r2SCAN predicts that the (010) CsKMo$_{3}$O$_{10}$ surface (P$\bar{1}$, No. 2) (top layer K, then O) has an E$_{surf}$ of 0.27 J/m2.
HSE06 gives a vacant Mo site in tetragonal Sr$_{2}$MgMoO$_{6}$ (remark: further charges may be stable) a (4+/3+) level relative to the valence band maximum of 0.27 eV, a (4+/3+) level's depth below the conduction band minimum of 3.28 eV, a (3+/2+) level relative to the valence band maximum of 0.84 eV, a (3+/2+) level's depth below the conduction band minimum of 2.70 eV, a (2+/2-) level relative to the valence band maximum of 2.18 eV and a (2+/2-) level's depth below the conduction band minimum of 1.37 eV.
HSE06 predicts that a Cl dopant on an O site paired with a Ga dopant on a Zr site in monoclinic ZrO$_{2}$ (P2$_{1}$/c, No. 14) (remark: the host may rearrange around Cl_O–Ga_Zr(+4)) has a metastable (4+/3+) level relative to the valence band maximum of 1.07 eV and a metastable (4+/3+) level's depth below the conduction band minimum of 4.13 eV.
r2SCAN predicts that the (121) beta-MoNi$_{4}$ surface (top layer MoNi$_{4}$, then MoNi$_{4}$) has an E$_{surf}$ of 2.50 J/m2.
r2SCAN predicts that the (010) Pd$_{3}$Be surface (Cmcm, No. 63) (top layer Pd, then 2 Pd) has an isotropic surface stress f (tensile positive) of 1.5 N/m.
HSE06 predicts that substitutional Au paired with interstitial Na in diamond cubic Si (Fd$\bar{3}$m, No. 227) (remark: at or just beyond a band edge in HSE06) has a (2+/1+) level relative to the valence band maximum of -0.07 eV and a (2+/1+) level's depth below the conduction band minimum of 1.21 eV.
r2SCAN gives the (001) V$_{4}$SiC$_{2}$ surface (Cmcm, No. 63) (top layer V, then C) an electron work function of 3.35 eV.
r2SCAN predicts that a neutral vacant W site in WO$_{3}$ (P2$_{1}$/c, No. 14) (in the tungsten-rich limit) has a net moment change of 0.0 μ_B.
HSE06 gives a C dopant on an O site paired with a C dopant on an O site in alpha-Al$_{2}$O$_{3}$ (remark: C_O–C_O(-4) may not be converged; a level of C_O–C_O may be missing) a metastable (3-/4-) level relative to the valence band maximum of 5.89 eV and a metastable (3-/4-) level's depth below the conduction band minimum of 2.22 eV.
r2SCAN with HSE06 band edges predicts that a vacant Se site in Sr$_{2}$Bi$_{2}$O$_{2}$Se$_{3}$ (C2/m, No. 12) (Wyckoff position 4i (0.37, 0, 0.29), at the chemical potential limit that most favours the defect) (remark: further charges may be stable) has a formation energy E$_{f}$ of the defect with charge +2 for a Fermi level at the top of the valence band of -0.33 eV, a formation energy E$_{f}$ of the defect with charge +1 for a Fermi level at the top of the valence band of 0.51 eV and a formation energy E$_{f}$ of the defect with charge 0 for a Fermi level at the top of the valence band of 1.28 eV.
r2SCAN+rVV10 gives the (20-1) surface of Ge2Se3S (Cm) (ending in Se over S, from the bulk band edges) an electron affinity (EA) of 4.73 eV.
r2SCAN with HSE06 band edges predicts that an As dopant on a Ge site in alpha-Ge$_{3}$N$_{4}$ (6c site (0.08, 0.51, 0), in equilibrium with the host's decomposition products) (remark: further charges may be stable) has a formation energy E$_{f}$ of the defect with charge +1 for a Fermi level at the top of the valence band of -0.13 eV and a formation energy E$_{f}$ of the defect with charge -1 for a Fermi level at the top of the valence band of 6.25 eV.